Calculated properties

[PBE] ordered Ba0.5Sr0.5O in R-3m, No. 166, (11-20) surface plane, 3.8 Å thick film: γ_surf = 0.58 J/m2
[SevenNet-0 (machine-learned potential)] MnFeNi2 in Pmmm, No. 47, (110) surface plane, 6.0 Å thick film (remark: not the ground state): γ_surf = 1.46 J/m2
[MACE-MPA-0+D3(BJ) (machine-learned potential)] Sc4InN5 in C2/m, (100) surface, 13.8 Å film: γ_surf = 3.43 J/m2
[PBE] fcc lithium, (110) surface plane, 9.2 Å thick film (remark: doubtful: it includes the strain energy of another functional's geometry): γ_surf = 0.54 J/m2
[r2SCAN+rVV10] full-Heusler MnCo2Si, (110) surface plane, 7.9 Å thick film (remark: doubtful: it includes the strain energy of another functional's geometry): γ_surf = 2.83 J/m2
[r²SCAN] ordered CdS0.8Se0.2 in R3m, No. 160, (11-20) surface plane, 8.3 Å thick film (remark: doubtful: it includes the strain energy of another functional's geometry): γ_surf = 0.42 J/m2
[r²SCAN] MnAu4 in I4/m, No. 87, (110) surface plane, 13.7 Å thick film (remark: doubtful: it includes the strain energy of another functional's geometry): γ_surf = 1.16 J/m2
[PBEsol] Hf2ZrC3 in Immm, No. 71, (001) surface plane, 19.6 Å thick film: γ_surf = 3.90 J/m2